First-principles data

At the PBEsol+D3(BJ) level, NaCsTeSe (#156) (remark: doubtful: it includes the strain energy of another functional's geometry) shows a formation energy of -0.81 eV/atom.
At the DFT (PBEsol) level, MgB2Se4 (#87) shows a formation energy of -0.36 eV/atom.